Crystal  Case  Functional  Remark  Work function with the adsorbate present [eV]
adsorbate-free Mo(110)  reacted SiHCl3 (split into SiH (on Mo) and 3 × Cl (on Mo)), adsorbed at an areal density of 0.89/nm²  r2SCAN on r2SCAN+rVV10 geometries  other products may be lower  4.44